Simulation summary

| Compound | Symmetry | Case | Theory | Remark | Result |
|---|---|---|---|---|---|
| Li4As2O7 | P-1 | electrons | HSE06 + SOC | - | Seebeck coefficient at 900 K (doping 1e+18 per cm³) -572 μV/K; Seebeck coefficient at 900 K (doping 1e+19 per cm³) -375 μV/K; Seebeck coefficient at 900 K (doping 1e+20 per cm³) -188 μV/K |
| ordered Sn<sub>0.5</sub>Ge<sub>0.5</sub>O<sub>2</sub> | Cmmm, No. 65 | p-type conduction | HSE06 + SOC | - | Seebeck coefficient at 900 K (doping 1e+18 per cm³) 695 μV/K; Seebeck coefficient at 900 K (doping 1e+19 per cm³) 497 μV/K; Seebeck coefficient at 900 K (doping 1e+20 per cm³) 302 μV/K; Seebeck coefficient at 900 K (doping 1e+21 per cm³) 139 μV/K |
| Zn<sub>3</sub>Mg<sub>2</sub>SeS<sub>4</sub> | I-4m2, No. 119 | p-type conduction | r2SCAN + SOC | - | Seebeck coefficient at 900 K (doping 1e+18 per cm³) 792 μV/K; Seebeck coefficient at 900 K (doping 1e+19 per cm³) 594 μV/K; Seebeck coefficient at 900 K (doping 1e+20 per cm³) 396 μV/K; Seebeck coefficient at 900 K (doping 1e+21 per cm³) 204 μV/K |
| K<sub>2</sub>P<sub>3</sub> | Fmmm, No. 69 | p-type conduction | r2SCAN + SOC | The undoped crystal's own electrons and holes change the coefficient by 10 μV/K or more up to 10¹⁸ per cm³ at 900 K, and the second set's often at heavier doping and lower temperature too. Those values hang on the gap, and on giving electrons and holes the same relaxation time. r2SCAN usually makes a gap too narrow. HSE06 gives these bands a gap of 1.28 eV | Seebeck coefficient at 900 K (doping 1e+18 per cm³) 442 μV/K; Seebeck coefficient at 900 K (doping 1e+19 per cm³) 431 μV/K; Seebeck coefficient at 900 K (doping 1e+20 per cm³) 242 μV/K; Seebeck coefficient at 900 K (doping 1e+21 per cm³) 82 μV/K |
| NiMgYbH<sub>4</sub> | P2<sub>1</sub>3, No. 198 | free carriers (electrons) | r2SCAN + SOC | The undoped crystal's own electrons and holes change the coefficient by 10 μV/K or more up to 10¹⁸ per cm³ at 300 K, up to 10²⁰ at 600 K and up to 10²¹ at 900 K, and the second set's often at heavier doping and lower temperature too. Those values hang on the gap, and on giving electrons and holes the same relaxation time. r2SCAN usually makes a gap too narrow. HSE06 gives these bands a gap of 1.86 eV | Seebeck coefficient at 900 K (doping 1e+18 per cm³) -235 μV/K; Seebeck coefficient at 900 K (doping 1e+19 per cm³) -235 μV/K; Seebeck coefficient at 900 K (doping 1e+20 per cm³) -231 μV/K; Seebeck coefficient at 900 K (doping 1e+21 per cm³) -189 μV/K |
| CaGeO3 wollastonite | P-1 | electrons | HSE06 + SOC | - | Seebeck coefficient at 900 K (doping 1e+18 per cm³) -536 μV/K; Seebeck coefficient at 900 K (doping 1e+19 per cm³) -340 μV/K; Seebeck coefficient at 900 K (doping 1e+20 per cm³) -158 μV/K |
| SnHgCa | P6<sub>3</sub>mc, No. 186 | p-type conduction | r2SCAN + SOC | The undoped crystal's own electrons and holes change the coefficient by 10 μV/K or more up to 10²⁰ per cm³ at 300 K, up to 10²⁰ at 600 K and up to 10²⁰ at 900 K, and the second set's often at heavier doping and lower temperature too. Those values, of which some even have their sign reversed, hang on the overlap, and on giving electrons and holes the same relaxation time. r2SCAN can close a real gap. HSE06 gives these bands no gap | Seebeck coefficient at 900 K (doping 1e+18 per cm³) -63 μV/K; Seebeck coefficient at 900 K (doping 1e+19 per cm³) -62 μV/K; Seebeck coefficient at 900 K (doping 1e+20 per cm³) -49 μV/K; Seebeck coefficient at 900 K (doping 1e+21 per cm³) 40 μV/K |
| ordered Ga<sub>1.75</sub>Al<sub>0.25</sub>O<sub>3</sub> | P-1, No. 2 | p-type conduction | r2SCAN + SOC | - | Seebeck coefficient at 900 K (doping 1e+18 per cm³) 835 μV/K; Seebeck coefficient at 900 K (doping 1e+19 per cm³) 636 μV/K; Seebeck coefficient at 900 K (doping 1e+20 per cm³) 438 μV/K; Seebeck coefficient at 900 K (doping 1e+21 per cm³) 241 μV/K |
| NaCl<sub>3</sub> | Pnma, No. 62 | free carriers (electrons) | r2SCAN + SOC | - | Seebeck coefficient at 900 K (doping 1e+18 per cm³) -822 μV/K; Seebeck coefficient at 900 K (doping 1e+19 per cm³) -624 μV/K; Seebeck coefficient at 900 K (doping 1e+20 per cm³) -425 μV/K; Seebeck coefficient at 900 K (doping 1e+21 per cm³) -225 μV/K |
| BiNaRb<sub>2</sub>F<sub>6</sub> | Fm-3m, No. 225 | p-type conduction | r2SCAN + SOC | The holes are so heavy that they may hop rather than move in bands, which the calculation assumes | Seebeck coefficient at 900 K (doping 1e+18 per cm³) 839 μV/K; Seebeck coefficient at 900 K (doping 1e+19 per cm³) 640 μV/K; Seebeck coefficient at 900 K (doping 1e+20 per cm³) 441 μV/K; Seebeck coefficient at 900 K (doping 1e+21 per cm³) 238 μV/K |
| 2H-GaAgO<sub>2</sub> | - | p-type conduction | HSE06 + SOC | - | Seebeck coefficient at 900 K (doping 1e+18 per cm³) 851 μV/K; Seebeck coefficient at 900 K (doping 1e+19 per cm³) 652 μV/K; Seebeck coefficient at 900 K (doping 1e+20 per cm³) 454 μV/K; Seebeck coefficient at 900 K (doping 1e+21 per cm³) 255 μV/K |
| Ba5Sn3 | I4/mcm | electrons | HSE06 + SOC | - | Seebeck coefficient at 900 K (doping 1e+18 per cm³) 28 μV/K; Seebeck coefficient at 900 K (doping 1e+19 per cm³) 26 μV/K; Seebeck coefficient at 900 K (doping 1e+20 per cm³) 7 μV/K; Seebeck coefficient at 900 K (doping 1e+21 per cm³) -67 μV/K |
| Sm<sub>4</sub>N<sub>2</sub>S<sub>3</sub> | C2/m, No. 12 | p-type conduction | r2SCAN + SOC | - | Seebeck coefficient at 900 K (doping 1e+18 per cm³) 671 μV/K; Seebeck coefficient at 900 K (doping 1e+19 per cm³) 474 μV/K; Seebeck coefficient at 900 K (doping 1e+20 per cm³) 279 μV/K; Seebeck coefficient at 900 K (doping 1e+21 per cm³) 112 μV/K |
| hexagonal Y<sub>2</sub>O<sub>2</sub>S | - | free carriers (electrons) | HSE06 + SOC | - | Seebeck coefficient at 900 K (doping 1e+18 per cm³) -659 μV/K; Seebeck coefficient at 900 K (doping 1e+19 per cm³) -461 μV/K; Seebeck coefficient at 900 K (doping 1e+20 per cm³) -269 μV/K; Seebeck coefficient at 900 K (doping 1e+21 per cm³) -116 μV/K |
| MgNa<sub>2</sub>GeO<sub>4</sub> | Pc, No. 7 | free carriers (electrons) | HSE06 + SOC | - | Seebeck coefficient at 900 K (doping 1e+18 per cm³) -524 μV/K; Seebeck coefficient at 900 K (doping 1e+19 per cm³) -327 μV/K; Seebeck coefficient at 900 K (doping 1e+20 per cm³) -147 μV/K |
| SnBe<sub>2</sub>GeP<sub>4</sub> | I-4, No. 82 | p-type conduction | HSE06 + SOC | - | Seebeck coefficient at 900 K (doping 1e+18 per cm³) 647 μV/K; Seebeck coefficient at 900 K (doping 1e+19 per cm³) 450 μV/K; Seebeck coefficient at 900 K (doping 1e+20 per cm³) 261 μV/K; Seebeck coefficient at 900 K (doping 1e+21 per cm³) 110 μV/K |